{"formula": "AlMo", "sg": "Cmcm", "xc": "DFT-PBEsol", "density of states N(E) averaged over approximately EF ± 0.2 eV [states/eV per atom]": 0.707, "Fermi-surface average of vF [10⁵ m/s]": 3.661}